Relaxed structures from a DFT study of interstitial H near the interface of orthorhombic Hf0.5Zr0.5O2(100) on amorphous Al2O3

They can include metastable forms and reference structures, such as a clean host or a free molecule. Learned potentials proposed many of the starting structures, and made any amorphous part.

A periodic cell (Al108HHf50O362Zr50, charge -1), relaxed in HSE06:
571
Lattice="11.3553 11.343 0 -11.2586 11.343 0 0 0 24.4208" pbc="T T T"
O -7.689 8.175 0.098
O 3.623 8.189 0.12
O -3.805 8.684 0.097
O -6.846 10.78 0.08
O 4.478 10.78 0.092
O -5.06 12.932 0.124
O 6.269 12.925 0.123
O -4.172 15.303 0.117
O 7.148 15.312 0.072
O 1.377 3.431 0.157
O -2.69 6.116 0.167
O 7.43 8.782 0.216
O 1.408 14.729 0.183
O 4.734 15.831 0.23
O -2.693 17.458 0.241
O -6.571 15.852 0.263
O -1.258 10.082 0.383
O 10.1 10.19 0.421
O -0.185 6.481 0.525
O -9.496 11.042 0.542
O 1.8 10.997 0.507
O -2.33 13.535 0.472
O 9.014 13.55 0.479
O -0.15 17.695 0.6
Zr -4.923 11.095 0.944
Zr 6.434 11.066 0.946
Zr 4.171 17.723 1.033
Zr 4.143 6.404 1.072
Zr -9.349 13.03 1.13
Zr 1.947 12.978 1.143
Zr -0.228 19.629 1.084
Zr -2.445 4.264 1.152
Zr -0.217 8.338 1.232
Zr -2.402 15.612 1.174
Hf 1.069 5.092 1.425
Hf -8.109 9.72 1.441
Hf 1.134 16.377 1.447
Hf -3.775 7.217 1.496
Hf 3.244 9.742 1.462
Hf -5.719 14.384 1.491
Hf 5.583 14.374 1.467
Hf -1.414 11.967 1.551
Hf 9.924 11.999 1.559
Hf -3.743 18.584 1.551
O -7.489 13.179 1.813
O 3.816 13.169 1.804
O -3.171 10.959 1.957
O 8.158 11.003 1.988
O 1.527 19.905 2.015
O -0.663 4.067 2.079
O 1.532 8.616 2.072
O -0.62 15.327 2.066
O -5.398 6.192 2.233
O 5.907 6.202 2.284
O -1.873 7.931 2.413
O -6.251 10.215 2.45
O -1.784 19.294 2.43
O 0.423 1.181 2.487
O 2.794 5.663 2.534
O 5.083 10.215 2.469
O 0.447 12.477 2.492
O 2.861 16.972 2.521
O -3.953 14.762 2.596
O 7.349 14.763 2.565
O -7.485 8.008 2.724
O 3.848 8.017 2.744
O -5.22 12.562 2.723
O 6.09 12.57 2.726
O 1.625 3.428 2.784
O -2.954 5.68 2.793
O 1.674 14.725 2.803
O -2.901 17.032 2.827
O -0.764 10.287 2.861
O -0.726 21.713 2.907
O 0.377 6.425 3.103
O -4.224 8.557 3.091
O 7.108 8.569 3.145
O -8.672 10.922 3.126
O 2.64 10.961 3.11
O -1.878 13.107 3.214
O 9.446 13.163 3.221
O -6.38 15.301 3.233
O 4.93 15.29 3.221
O 0.446 17.656 3.166
Zr -2.527 9.655 3.697
Zr 8.817 9.676 3.728
Zr -6.93 11.97 3.723
Zr 4.393 11.982 3.727
Zr -0.158 2.907 3.782
Zr 2.109 7.436 3.792
Zr -0.123 14.232 3.786
Zr 2.123 18.773 3.761
Zr -4.727 5.131 3.854
Zr -4.668 16.477 3.889
Hf 3.071 4.094 4.122
Hf -1.431 6.375 4.074
Hf -6.003 8.648 4.073
Hf 5.326 8.657 4.102
Hf -10.509 10.905 4.104
Hf 0.794 10.898 4.096
Hf -3.71 13.187 4.092
Hf 7.605 13.192 4.077
Hf 3.122 15.434 4.118
Hf -1.37 17.719 4.089
O -3.578 11.117 4.633
O -8.077 13.368 4.627
O 3.245 13.371 4.636
O 0.987 20.206 4.642
O -1.286 4.355 4.673
O -5.858 6.621 4.701
O 5.458 6.627 4.733
O 0.953 8.867 4.653
O 7.745 11.131 4.651
O -1.255 15.68 4.669
O 0.153 1.294 5.128
O 2.417 5.836 5.133
O -2.09 8.108 5.082
O -6.614 10.391 5.111
O 4.696 10.397 5.121
O 0.202 12.625 5.124
O 2.47 17.179 5.126
O -2.038 19.454 5.104
O -4.323 14.881 5.205
O 6.991 14.885 5.185
O 1.323 3.555 5.415
O -3.209 5.835 5.377
O -7.752 8.129 5.375
O 3.56 8.128 5.391
O -0.923 10.371 5.439
O -5.45 12.639 5.386
O 5.865 12.643 5.384
O 1.369 14.892 5.41
O -3.157 17.176 5.396
O -0.873 21.714 5.462
O -0.174 6.583 5.811
O -4.682 8.861 5.79
O 6.627 8.87 5.818
O -9.209 11.098 5.837
O 2.101 11.094 5.824
O -2.41 13.376 5.826
O 8.899 13.385 5.834
O -6.909 15.648 5.85
O 4.403 15.648 5.84
O -0.133 17.922 5.829
Zr -2.557 4.09 6.411
Zr 4.231 6.369 6.42
Zr -0.296 8.634 6.403
Zr -4.796 10.895 6.388
Zr 6.519 10.906 6.397
Zr -9.305 13.133 6.409
Zr 2.01 13.13 6.402
Zr -2.505 15.43 6.42
Zr 4.274 17.715 6.399
Zr -0.247 19.976 6.414
Hf 0.963 5.151 6.729
Hf -3.548 7.425 6.707
Hf -8.046 9.698 6.738
Hf 3.261 9.703 6.745
Hf -1.277 11.959 6.721
Hf 10.029 11.967 6.73
Hf 5.549 14.221 6.744
Hf 1.02 16.49 6.72
Hf -3.491 18.771 6.721
Hf -5.762 14.218 6.756
O -0.724 3.998 7.309
O -5.227 6.27 7.255
O 6.081 6.273 7.271
O 1.534 8.604 7.309
O -2.992 10.829 7.313
O 8.32 10.835 7.326
O -7.478 13.07 7.308
O 3.84 13.065 7.302
O -0.669 15.332 7.3
O 1.587 19.939 7.301
O 0.461 1.12 7.734
O 2.733 5.671 7.717
O 0.51 12.455 7.72
O 2.789 17.011 7.707
O -1.782 7.957 7.756
O -6.256 10.208 7.791
O 5.056 10.208 7.798
O -3.99 14.757 7.769
O 7.319 14.761 7.763
O -1.727 19.302 7.771
O -2.856 5.679 7.985
O -7.406 7.959 7.999
O 3.899 7.961 8.012
O -0.661 10.204 8.032
O -5.116 12.498 8.045
O 6.201 12.499 8.043
O 1.67 14.732 8.043
O -2.802 17.019 7.986
O -0.606 21.55 8.043
O 1.613 3.398 8.062
O -4.133 8.526 8.446
O 0.444 17.643 8.45
O 0.389 6.306 8.452
O 7.181 8.525 8.458
O -8.608 10.816 8.498
O 2.702 10.822 8.495
O -1.844 13.114 8.475
O 9.465 13.119 8.487
O -6.35 15.332 8.495
O 4.964 15.333 8.486
Zr -4.672 5.16 9.009
Zr 2.134 7.382 9.017
Zr -6.866 11.923 9.05
Zr 4.458 11.918 9.047
Zr -0.136 14.201 9.04
Zr -4.619 16.504 9.017
Zr 2.179 18.728 9.008
Zr -0.19 2.865 9.054
Zr -2.456 9.708 9.077
Zr 8.859 9.715 9.089
Hf -1.416 6.389 9.35
Hf -10.471 10.817 9.303
Hf 0.836 10.804 9.289
Hf 3.109 4.006 9.374
Hf -5.916 8.579 9.402
Hf 5.4 8.574 9.414
Hf -3.64 13.191 9.419
Hf 7.667 13.193 9.426
Hf 3.16 15.35 9.352
Hf -1.361 17.737 9.353
O -5.915 6.54 9.827
O 5.391 6.535 9.839
O 0.959 8.807 9.928
O -8.045 13.315 9.947
O 3.282 13.317 9.928
O 1.005 20.155 9.925
O -1.225 4.369 9.994
O -3.575 11.168 9.977
O 7.739 11.173 9.987
O -1.175 15.708 9.975
O 2.511 17.073 10.23
O 0.217 1.197 10.302
O 2.463 5.736 10.251
O 0.275 12.526 10.28
O -4.219 14.931 10.348
O -1.994 8.113 10.412
O 7.077 14.933 10.352
O -1.943 19.464 10.42
O -3.23 5.884 10.543
O -6.548 10.335 10.505
O 4.764 10.333 10.51
O -3.177 17.231 10.531
O -0.978 10.419 10.623
O 10.329 10.434 10.632
O 1.323 3.484 10.729
O -7.765 8.065 10.66
O 3.549 8.06 10.68
O -5.505 12.689 10.723
O 5.812 12.682 10.718
O 1.375 14.814 10.691
O -4.517 8.896 11.002
O 6.793 8.894 11.005
O -2.346 13.36 11.144
O -0.168 6.611 11.178
O -9.177 10.931 11.191
O 2.141 10.922 11.188
O 8.958 13.375 11.159
O -6.88 15.582 11.236
O 4.419 15.583 11.229
O -0.125 17.955 11.171
Zr -9.371 12.902 11.537
Zr 1.961 12.898 11.502
Zr 4.123 6.278 11.649
Zr -2.61 15.506 11.634
Zr 4.165 17.627 11.631
Zr -2.67 4.162 11.653
Zr -0.23 8.745 11.651
Zr -4.783 10.859 11.703
Zr 6.533 10.854 11.712
Zr -0.183 20.1 11.654
Hf 0.819 5.06 11.898
Hf 0.885 16.397 11.867
Hf -3.425 7.419 11.959
Hf -3.362 18.764 11.965
Hf -7.909 9.541 12.123
Hf 3.409 9.544 12.128
Hf -1.239 11.935 12.153
Hf 10.069 11.956 12.177
Hf -5.911 14.078 12.224
Hf 5.402 14.079 12.207
O -5.394 6.84 12.345
O 5.919 6.83 12.351
O -0.777 15.442 12.613
O -0.844 4.131 12.652
O 2.373 5.934 12.743
O -2.856 10.667 12.696
O 8.463 10.685 12.711
O 3.507 13.287 12.74
O 2.411 17.325 12.692
O 1.526 8.533 12.789
O -7.831 13.333 12.765
O 1.56 19.889 12.8
O 0.397 1.651 12.929
O 0.474 12.926 12.891
O -4.134 14.726 12.956
O 7.167 14.727 12.959
O -2.987 5.711 13.092
O -1.625 8.078 13.121
O -0.181 10.335 13.107
O -2.925 17.044 13.068
O -1.557 19.431 13.129
O -0.12 21.71 13.101
O -6.097 9.82 13.18
O 5.212 9.812 13.192
O -5.123 12.264 13.212
O 6.191 12.258 13.215
O -7.476 7.731 13.431
O 3.842 7.705 13.466
O -3.914 8.258 13.826
O 7.395 8.294 13.791
O -1.793 13.275 13.85
O 1.495 15.207 13.772
O -1.872 1.975 13.898
Al -0.338 2.986 13.94
O 1.372 3.879 13.91
Al -5.671 7.791 13.903
Al 5.664 7.772 13.914
O -8.433 10.447 13.903
O 2.886 10.425 13.92
Al -0.22 14.275 13.852
Al 2.125 7.165 14.058
Al -2.626 9.505 14.077
Al 8.701 9.51 14.086
O 4.494 15.122 14.138
Al 2.171 18.51 14.051
Al 2.899 2.913 14.193
Al 1.211 9.913 14.195
Al 2.976 14.223 14.154
O -6.834 15.145 14.155
Al 1.25 21.261 14.208
Al -3.29 14.041 14.321
Al 7.967 14.057 14.359
O 0.32 6.374 14.465
O 0.377 17.686 14.458
Al -3.628 5.739 14.736
Al -1.127 7.352 14.734
Al -3.525 17.037 14.73
Al -1.033 18.715 14.749
O 5.977 6.044 14.798
O -5.38 6.078 14.795
Al -4.839 11.686 14.846
Al 6.463 11.657 14.845
Al 4.244 9.915 15.018
Al -7.074 9.96 14.998
Al 4.504 5.168 15.229
Al 4.52 16.504 15.205
O 1.577 8.426 15.29
O -3.513 10.557 15.259
O 7.809 10.555 15.273
O 2.822 17.154 15.279
O 1.632 19.768 15.305
O -3.215 4.139 15.396
Al 0.963 4.964 15.402
O 2.77 5.799 15.376
O -1.269 9.049 15.389
O -3.002 15.447 15.356
Al 1.094 16.268 15.353
O -1.177 20.424 15.381
O -6.017 8.538 15.493
O 5.33 8.505 15.512
O 7.057 13.141 15.499
O -4.228 13.173 15.48
O 2.376 13.455 15.517
O -0.273 15.047 15.472
O -0.507 3.877 15.575
O -10.526 10.98 15.642
O 0.784 10.973 15.637
O -8.905 13.45 15.553
O -2.39 6.599 15.725
O -2.371 18.018 15.651
O -6.226 11.336 15.801
O 5.087 11.293 15.818
O -8.038 9.939 16.514
O 3.273 9.893 16.54
Al -9.586 12.24 16.502
Al 1.691 12.27 16.501
Al -1.668 15.177 16.522
Al -1.946 4.003 16.64
Al -0.294 9.963 16.577
Al -0.205 21.283 16.62
O 4.473 4.928 16.99
Al 6.212 8.143 17.018
Al -5.204 8.157 17.015
Al 2.19 8.645 16.951
Al -3.098 10.306 16.96
Al 8.247 10.312 16.97
O 4.462 16.243 16.962
Al 2.286 19.994 16.964
O -2.222 2.338 17.247
O 1.139 5.229 17.219
Al 7.38 13.331 17.194
Al -3.871 13.365 17.17
O -2.114 13.611 17.249
O 1.25 16.519 17.179
O -3.466 8.632 17.326
O 7.912 8.646 17.341
O -4.676 6.465 17.433
O -1.492 10.872 17.449
O -4.513 17.79 17.432
Al 2.904 5.648 17.474
O 9.849 10.912 17.456
Al -6.954 11.016 17.491
Al 4.344 10.98 17.504
Al 2.94 16.993 17.548
O -1.554 16.456 17.632
Al -2.515 18.176 17.591
O 0.493 1.414 17.742
Al -2.772 6.88 17.669
O -3.948 11.664 17.735
O 2.999 7.365 17.782
O 0.698 9.168 17.81
O 7.389 11.645 17.785
O 2.833 11.974 17.831
O 0.509 12.716 17.762
O 3.149 18.719 17.773
O -8.466 11.974 17.851
O 6.494 14.582 17.856
O -4.665 14.67 17.854
Al 5.964 16.206 17.912
Al -5.279 16.255 17.943
O 0.876 20.633 17.866
O -2.329 5.081 17.98
O -5.964 9.441 17.95
O 5.376 9.38 17.967
O -0.801 18.729 17.956
Al -1.171 1.227 18.151
O -1.005 7.157 18.246
Al -1.15 12.491 18.273
Al 0.025 17.145 18.392
Al 0.176 5.845 18.587
O -6.184 11.729 18.971
O 5.108 11.665 18.989
Al -9.62 12.418 19.17
Al 1.694 12.442 19.164
O 3.036 5.322 19.293
Al -0.001 8.344 19.295
O 3.181 16.699 19.341
Al 0.109 19.657 19.252
Al -4.383 11.496 19.444
O -2.762 17.853 19.416
O 1.188 18.261 19.393
O 1.137 6.993 19.523
Al 6.92 11.436 19.486
Al -6.324 9.197 19.632
Al 4.963 9.162 19.637
O -1.156 2.07 19.745
O -3.34 6.801 19.724
Al 2.947 7.246 19.741
O 1.719 14.198 19.748
O -5.363 16.314 19.716
O 5.915 16.271 19.679
O 1.655 2.824 19.767
O -0.487 4.708 19.759
O -8.102 9.19 19.846
O 3.173 9.233 19.809
O -1.062 13.505 19.774
Al 3.024 18.574 19.768
O 4.769 7.415 19.856
O -6.323 7.472 19.877
O -0.401 16.16 19.936
Al -2.29 5.129 19.96
O -10.796 11.209 20.012
O 0.511 11.213 19.981
O -2.452 11.55 19.972
O -1.509 8.91 20.135
O 8.755 11.464 20.144
O -1.452 20.221 20.111
O -3.195 3.682 20.325
Al 3.021 3.88 20.259
Al -5.016 6.453 20.348
H 6.969 7.87 20.285
O -4.921 10.068 20.348
O -4.414 13.031 20.328
Al 3.077 15.244 20.281
Al -2.104 16.515 20.348
Al 0.042 3.169 20.388
Al 6.11 6.517 20.445
O 6.346 10.037 20.409
Al -6.834 12.448 20.431
Al 4.487 12.433 20.444
O 6.822 12.977 20.362
O -6.808 14.21 20.362
O 4.475 14.194 20.373
Al 0.139 14.577 20.424
O -3.092 15.098 20.43
O -8.496 11.878 20.485
O 2.803 11.899 20.5
Al 6.311 14.724 20.506
Al -2.639 13.342 20.649
Al 8.616 13.284 20.648
Al -4.96 14.761 20.552
Al -9.28 10.233 20.735
Al 2.04 10.258 20.744
Al -1.061 10.59 20.666
Al 10.23 10.558 20.663
Al -2.676 19.08 20.788
O 0.845 20.26 20.942
O 0.785 8.973 20.971
Al -2.421 7.697 21.147
O -1.999 5.993 21.565
O 2.978 7.207 21.838
O -2.102 17.607 21.76
O 3.032 18.525 21.795
O 2.487 4.314 21.948
O 2.48 15.682 21.949
O -3.596 8.711 22.028
O -6.266 11.679 21.957
O 5.025 11.677 21.991
O 0.181 2.774 22.106
O -4.907 6.253 22.086
Al -5.022 10.314 22.104
Al 6.292 10.349 22.149
O 0.242 14.113 22.137
O 7.89 8.704 22.169
O -4.95 17.579 22.151
O 6.285 14.859 22.313
Al 0.258 8.124 22.41
O -8.529 10.128 22.395
O 2.789 10.102 22.411
O 10.355 10.422 22.42
O -1.048 10.577 22.416
O -2.521 13.38 22.417
O 8.778 13.404 22.413
O -5.005 14.854 22.351
Al 0.173 19.596 22.443
O 0.444 6.365 22.463
O -6.047 8.9 22.534
O 0.411 17.819 22.483
O 5.323 8.885 22.555
Al 2.063 17.308 22.647
Al 2.105 5.918 22.67
Al -7.763 8.565 22.789
Al 3.603 8.565 22.812
Al 1.755 2.993 22.907
O -1.462 7.997 22.886
Al 1.814 14.345 22.933
Al -4.752 7.788 23.104
Al -7.63 11.506 23.095
Al 3.662 11.498 23.122
Al 6.627 7.795 23.151
Al -1.263 6.014 23.294
Al -1.136 2.494 23.417
Al -2.493 9.583 23.402
O -3.912 10.867 23.39
O 7.431 10.898 23.406
O -8.548 12.966 23.381
O 2.754 12.961 23.397
Al -1.09 13.84 23.427
Al 7.351 13.834 23.431
Al 6.094 16.323 23.419
Al -1.257 17.453 23.417
Al 8.85 9.579 23.497
Al -3.924 13.827 23.469
Al -5.22 16.315 23.468
O -1.307 19.382 23.513
O -1.281 4.243 23.784
O 0.783 8.957 23.835
Al 0.206 10.69 23.823
O -1.305 15.602 23.757
O 0.96 20.354 23.813
Al 0.328 22.061 23.851
O -0.164 1.136 24.213
O -0.152 12.448 24.248
O -5.397 6.685 24.337
O 2.418 5.855 24.395
O 5.946 6.718 24.4
O 2.431 17.18 24.371
